DFT (PBEsol) run on Ir solute at the Σ3 (111)[1-10] STGB in fcc Cu, areal solute density 1/0.66 nm⁻² (remark: the same calculation in r2SCAN missed its lab check) finished: lowest segregation energy, referenced to a substitutional site in bulk Cu (negative values favour segregation) = 0.05 eV